Simulation summary

Formula	Case	Theory	Remark	Bond length O-N (to the surface) [Å]	Shortest bond length O-Hf (to the surface) [Å]	Longest bond length O-Hf (to the surface) [Å]	Height above the adsorbate-free surface's top heavy atom [Å]
aminated (001) surface of monoclinic HfO₂ with 3.8 bridging NH₂ and 3.8 bridging OH groups per nm²	O atom (bonded to N and 2 Hf of the surface) of reacted atomic O (turned into H2NO (with NH2 from the slab, on Hf)), adsorption density 0.95 nm⁻²	r²SCAN+rVV10	the surface is metastable, as it has a lower form; other products may be lower	1.43	2.11	2.15	-0.3